First-principles data

formula, space group, case, functional, result
ZnCd3S2Te2, Pmm2, "neutral Te antisite on the Cd site (next to 4 S), relative to the pure elements, supercell of 32 atoms", r2SCAN+rVV10, energy of formation 3.5 eV
Cu8Ag4O15F, P1, -, HSE06, electronic DOS in a window of about ±0.4 eV centered on the Fermi energy 0.260 states/eV per atom
SrGeF, R-3m, -, PET-MAD-S 1.6 (machine-learned potential), cell volume per atom 21 Å^3/atom
AlZnAsS(11-20) surface, R3m, t_film = 3.9 Å, HSE06, E_surf 0.5 J m-2